Simulation summary

Hf₃B₄Bi (No. 187) / DFT-r2SCAN / calculated density: 12.49 g/cm³ / energy relative to competing phases: 123 meV per atom / energy of cohesion: 6.51 eV per atom / DOS at EF: 0.19 per eV per atom
Cs₁₀LaIr₉O₃₀ (No. 166) / DFT-r2SCAN / maximum on-site magnetic moment: 0.92 μB / saturation magnetic polarisation Js: 0.00 T / energy gain of the FM state over the most stable alternative spin configuration: -56 meV per magnetic atom
Pd3Cu2Au4Sn (Cmmm), (151) surface / learned potential, on a structure that it relaxed and DFT didn't / ML-potential ΔE_ads(OH) on the ML-relaxed, not DFT-relaxed, structure: 0.37 eV
Al7As5S3 (Pmc21) / r²SCAN+rVV10 / ΔHf: -0.8 eV per atom